First-principles data

Crystal	Case	Theory	Remark	Point-charge polarization with formal ionic charges [μC/cm²]
(Be, H) co-doped rutile TiO2 (1 Ti-site Be and 2 interstitial H in 8 f.u.)	lowest arrangement found, stress-free, space group P1, the ideal rutile cell's axes a ≤ b	LDA	not checked against measurements; the rutile cell is partly reconstructed; the cell is polar, so this may be a frozen ferroelectric's response; undoped rutile TiO2 comes out much too soft; includes local shifts around the defects	16.9
periodic anatase TiO2/HfO2 (001) heterostructure	3 and 1 cation planes in turn, stress-free, space group P-421m, the ideal anatase cell's axes a ≤ b	LDA	not checked against measurements; functionals disagree on whether it's polar	0.0
rutile-structured TiO2 with Ti-site co-substitution of 1 Y and 1 V per 8-f.u. supercell	lowest arrangement found, stress-free, space group Cm, the ideal rutile cell's axes a ≤ b	LDA	not checked against measurements; functionals give different forms of the rutile cell; the cell is polar, so this may be a frozen ferroelectric's response; undoped rutile TiO2 comes out much too soft; includes local shifts around the defects	10.6
Ca-doped BaZrO3 perovskite (4 Ca replacing Ba per 8 f.u.)	one quasi-random cell, stress-free, space group Pm, pseudocubic axes a ≤ b ≤ c	r2SCAN+rVV10	not checked against measurements; the perovskite cell's tilts and polarity may come from its cation order; the cell is polar, so this may be a frozen ferroelectric's response; includes local shifts around the defects	7.1